Calculated properties

r2SCAN-L predicts that Co3Si (I4/mmm) has a DOS within ~0.2 eV of EF of 1.139 states/eV per atom, a ⟨vF⟩ of 2.219 10⁵ m/s, a near-EF spin polarization of -59.52 % and a largest local spin magnetic moment μ_spin of 1.344 Bohr magnetons.
WC predicts that SrCa2Au3 (P4/mmm) has a DOS within ~0.2 eV of EF of 0.641 states/eV per atom.
DFT (LDA) predicts that a (110) film of Pt3Ag7 (about 9 Å thick ({111} on the underlying cubic axes), with Au for the outermost Ag) has a DOS within ~0.2 eV of EF of 0.586 states/eV per atom.
DFT (r2SCAN) gives a (11-20)-oriented surface of InVSe2 (indium vanadium selenide) (P-6m2) (8.2 Å film) a DOS within ~0.2 eV of EF of 0.542 states/eV per atom.
DFT (r2SCAN) gives intermetallic La2PdIn2 (C2/m) a DOS within ~0.2 eV of EF of 0.708 states/eV per atom.
WC gives the (100) surface of AgCu2Al4 (I4mm) (5.5 Å film) (remark: doubtful: the cells may differ in a second way, such as a distortion that only some of them made, so their differences needn't come from the stated change) a DOS within ~0.2 eV of EF of 0.389 states/eV per atom.
BEEF-vdW gives the (110) surface of IrPdCuGa (F-43m) (6.3 Å film) a DOS within ~0.2 eV of EF of 0.787 states/eV per atom.
hybrid DFT (HSE06) predicts that a (11-20) film of BaPdAs (about 9 Å thick, with Co for the outermost Pd) has a DOS within ~0.2 eV of EF of 0.319 states/eV per atom, a near-EF spin polarization of -34.16 % and a largest local spin magnetic moment μ_spin of 2.014 Bohr magnetons.